With r²SCAN, we obtain for TbTmCu2O2Se2 [P4mm, no. 99] an electron density-of-states effective mass of 0.26 m₀, an effective DOS N_c (T = 300 K) of 3.4e+18 cm⁻³, a splitting between the lowest and second-lowest conduction bands of 0.62 eV, an effective mass of holes of 0.82 m₀, a hole density-of-states effective mass of 2.5 m₀ and an effective density of states for holes at T = 300 K of 1e+20 cm⁻³.
Calculations on RbAu(SO4)2 [P-1, no. 2] with r²SCAN yield an electron density-of-states effective mass of 18 m₀, an effective DOS N_c (T = 300 K) of 1.9e+21 cm⁻³, a splitting between the lowest and second-lowest conduction bands of 3.20 eV, an effective mass of holes of 3.5 m₀, a hole density-of-states effective mass of 4.1 m₀ and an effective density of states for holes at T = 300 K of 2.1e+20 cm⁻³.